{"compound": "CTe2", "space_group": "Pnma, #62", "method": "DFT (LDA)", "calculated smallest direct gap [eV]": 1.198}
{"compound": "C16H6F4N2O2", "space_group": "P21/c, #14", "method": "HSE06+D3(BJ)", "calculated band gap [eV]": 1.69}
{"compound": "TaW2S4Se2", "space_group": "Cm", "method": "r²SCAN+D3(BJ)", "remark": "doubtful: it includes the strain energy of another functional's geometry", "formation energy [eV per atom]": -0.94}
{"compound": "AgAuN2O6", "space_group": "P2, #3", "system": "4 GPa", "method": "sX-LDA", "calculated smallest direct gap [eV]": 2.890}
{"compound": "H4CuO2F2", "space_group": "C2/m", "method": "LAK", "net magnetic moment [μB per atom]": 0.11}
{"compound": "LuI3", "space_group": "P63/m, #176", "method": "HSE06+D3", "calculated smallest direct gap [eV]": 3.351, "measured": "LuI3 (R-3): band gap 4.2 eV"}
{"compound": "B7NP6", "space_group": "I-4m2, #119", "method": "DFT-r2SCAN", "volume [Å³ per atom]": 10.8}
{"compound": "Co2AuSn4", "space_group": "R-3m, #166", "system": "10 GPa", "method": "DFT-r2SCAN", "volume [Å³ per atom]": 18.0}
{"compound": "AgAu", "space_group": "Pmma, #51", "method": "EAM (force field)", "volume [Å³ per atom]": 16.9}
{"compound": "AgZn2GaSe4", "space_group": "I-42m, #121", "method": "DFT-PBEsol", "calculated band gap [eV]": 0.68}
{"compound": "CuAuAl2Se4", "space_group": "I-4", "system": "at 1 GPa", "method": "DFT-HSE06", "change in volume [%]": -1.450}
{"compound": "WFeRu6", "space_group": "P4/mmm, #123", "method": "DFT-r2SCAN", "remark": "not the ground state", "transverse speed of sound in a polycrystal [km/s]": 3.373, "elastic Debye temperature [K]": 468.4}
{"compound": "Hf2Nb2WC5", "space_group": "R-3m, #166", "method": "DFT-r2SCAN", "volume [Å³ per atom]": 11.5}
{"compound": "CaO", "space_group": "Pm-3m, #221", "method": "SCAN+rVV10", "calculated smallest direct gap [eV]": 3.554, "measured": "CaO (phase not stated): smallest direct gap 6.88 eV (2 K, at X)"}
{"compound": "MnPt2", "space_group": "Pnma, #62", "method": "BEEF-vdW", "density of states within about 0.4 eV of the Fermi level [states/eV per atom]": 0.661, "largest spin moment on one atom [μB]": 3.630}
{"compound": "Eu2Au4AgSn3", "space_group": "P-4m2", "method": "PBEsol+SOC", "density of states within about 0.2 eV of the Fermi level [states/eV per atom]": 1.106, "largest spin moment on one atom [μB]": 6.514, "largest orbital moment on one atom, in size [μB]": 0.364}